Simulation summary

We ran r2SCAN meta-GGA on a-Zr52.5Cu17.9Ni14.6Al10Ti5 (at.%) (remark: a learned potential made the glass) and found that its resistivity ρ at 300 K (Kubo-Greenwood) is 174 uOhm cm. We ran r2SCAN meta-GGA on a-W68Al14Zr6B12 (at.%) (remark: a learned potential made the glass) and found that its resistivity ρ at 300 K (Kubo-Greenwood) is 178 uOhm cm.